Simulation summary

rhombohedral AlF₃, Coᵢ by HSE06 (remark: a lower state may be missing; this method missed its lab check on levels) -> ZPL (h⁺ capture at q = +1) 5.46 eV, reorganisation energy λ for hole capture by a centre of charge +1 1.52 eV, mean phonon energy of the q → q + 1 hole-capture transition with q = +1 68 meV, lower bound on the HR factor for hole capture at charge +1 22.5, classical energy barrier for hole capture by multiphonon emission at charge +1 2.54 eV, luminescence band maximum for radiative capture of a hole by the defect with charge +1 3.93 eV
isolated system of one neutral xenon atom and one neutral rhenium atom, lowest electronic state found, relative to the separate atoms by scalar-relativistic MP2 (remark: not checked against measurements) -> interaction energy at a separation of 1.1 Å 216.5 eV
ZnInGaO₄ [R3m], Li_In, ordered model, charge -2, no free-carrier scattering, averaged over directions by r2SCAN + T-matrix and Boltzmann transport (remark: this method missed its lab check on dopants that give free carriers; the defect's scattering is probably a little low; the real, disordered material conducts heat much less well; rough, as an atom is too loosely held to be harmonic) -> defect concentration n_d that lowers κ_L by 10% at 300 K 3.6e+19 cm⁻³, defect concentration n_d that lowers κ_L by 50% at 300 K 5.6e+20 cm⁻³
glassy SiO_x at x = 1.5 (Si₄₄O₆₆ structural model), reaction Si-Si + H2O → Si-OH + H-Si of one molecule with one Si-Si bond, at one 2.31 Å bond picked as typical, with the attacked Si bonded to 1 O and 3 Si, and the leaving Si to 3 O and 1 Si at angles of 105°, 111° and 116° to the bond by r2SCAN+rVV10 (remark: this method missed its lab check on reaction energies; the glass is a bond-switching model) -> energy of reaction from the separated gas molecule and glass, negative when energetically favored -0.36 eV
elementary step Mo(NH₃)F₃* → Mo(NH₂)F₃* + H* on β-Mo₂N(001) (Mo/N termination) by r2SCAN+rVV10//rev-vdW-DF2 (remark: this method puts whole depositions too far uphill; may include the slab's own magnetism) -> reaction energy for separately adsorbed reactants and products -1.26 eV
amorphous Al₂O₃ with 7.2 OH per 100 Å² of surface, reaction O-[C3H9Si]* + MoO2Cl2 → O-MoO2Cl* + [C3H9Si]Cl at a full inhibitor layer of (diethylamino)trimethylsilane (bound by SiMe3(NEt2) + H* → SiC3H9* + C4H11N; 2.7 per nm²), less one molecule per cell,, 1.11 nm² cell by optB88-vdW//r2SCAN+rVV10 (remark: not checked against measurements; one patch of a glass that a learned potential made; the slab has a lower form) -> energy of the transition state with respect to the separated reactants 0.09 eV, activation energy from the adsorbed state 1.29 eV, reaction energy with the products still adsorbed, referenced to the separated reactants -0.80 eV, overall reaction energy, separated reactants to separated products -0.15 eV
gas-phase diatomic ReCl dissociating to Re + Cl by B2GP-PLYP-D3(BJ)//ωB97X-D3(BJ) (remark: not checked against measurements; includes a large, rough spin-orbit shift; a ground state's spin is unsure) -> dissociation energy at 0 K 3.34 eV
gas-phase dissociation TaF4(OSiMe3) → TaF4 + OSiMe3 by r2SCAN-D4//ωB97X-D3(BJ) (remark: not checked against measurements) -> dissociation energy at 0 K 5.37 eV